Simulation summary

Ag4OF2 (C2/m), (100) surface, ending in half a plane of F over 2 Ag by r²SCAN → half the trace of the surface stress tensor (tensile positive) -0.4 N/m
Ca2Zn2Bi3 (C2/m), (10-1) surface, ending in Zn over CaBi2 by r2SCAN+rVV10 → half the trace of the surface stress tensor (tensile positive) 0.5 N/m